DFT results

Crystal & Symmetry & Case & Method & Electron affinity [eV] \\
\hline
Ag$_{2}$MgTiSe$_{4}$(001) slab & I$\bar{4}$ & terminated by half a layer of AgMg, with 2 Se beneath, from the bulk band edges & r2SCAN+rVV10 & 5.2 \\